Simulation summary

Compound; Space group; Case; Functional; Remark; Surface energy γ [J m⁻²]
BaZnOS(11-20); P3m1, trigonal; t_film = 8.0 Å; GGA-PBEsol; -; 0.50
NbNi4(001); Imma, orthorhombic; t_film = 6.1 Å; HSE12; doubtful: it includes the strain energy of another functional's geometry; 2.35
Si2CSn; Fmm2; (100) surface, 16.5 Å film; r²SCAN; -; 1.03
RbTlS(11-20); P3m1, trigonal; t_film = 6.4 Å; GGA-PBEsol; -; 0.25
ZrMnPt2(100); I4/mmm, tetragonal; t_film = 8.0 Å; HSE06; doubtful: it includes the strain energy of another functional's geometry; 1.71
Hf3CSb(100); Cmcm, orthorhombic; t_film = 7.0 Å; rev-vdW-DF2; doubtful: it includes the strain energy of another functional's geometry; 2.25
PdNi2; Immm; (100) surface, 5.2 Å film; GGA-PBEsol; -; 2.32
Y3C(11-20); R-3m, rhombohedral; t_film = 5.3 Å; optB88-vdW; doubtful: it includes the strain energy of another functional's geometry; 1.29